We ran r2SCAN+rVV10 on sodium calcium thulium sulfide (NaCaTmS3) [No. 44] and found that its mass density is 4.19 g/cm^3 and its E_hull (compound itself excluded from the hull) is 24 meV atom⁻¹. We ran r2SCAN+U on Cu3TiTa3O11 [C2] and found that its calculated bandgap energy is 1.98 eV.